According to r2SCAN meta-GGA, rhombohedral lead zirconate in R-3c has an effective mass of electrons of 0.41 m_e.
At the r2SCAN+rVV10 level, trigonal Mg-Y-Al compound Mg$_{2}$Y$_{3}$Al in P-3m1 (remark: doubtful: it includes the strain energy of another functional's geometry) shows a ΔE$_{f}$ of -0.3 eV/atom.
At the r2SCAN meta-GGA level, orthorhombic HfZr$_{2}$N (hafnium zirconium nitride) in Cmmm shows a ΔE$_{f}$ of -1.1 eV/atom.
According to WC, tetragonal BaSrFe$_{2}$O$_{6}$ (barium strontium iron oxide) in P4/mmm (up-up-down spin configuration) (remark: doubtful) has a ΔE vs. the FM-start solution of 37.18 meV per Fe atom.
According to r2SCAN meta-GGA, a nanosheet of Ga$_{2}$InTeSe$_{2}$ (uniaxial strain ε$_{yy}$ = +3%, y in-plane and ⊥ shortest lattice vector) has a resulting in-plane strain in the transverse direction of -0.635 %.
According to DFT (PBEsol), CaSc2HfO6 in P4/mmm has an effective mass of electrons of 0.58 m_e.
At the rigid-ion Morse (force field) level, monoclinic BaAl$_{2}$ZrO$_{6}$ (barium aluminum zirconium oxide) in P2$_{1}$/c (remark: without LO-TO splitting) shows a highest-frequency Γ mode without LO–TO splitting of 942 1/cm.
At the OFR2 level, Co2PtNi in P4/mmm shows a magnetic moment of 1.2 μB per atom.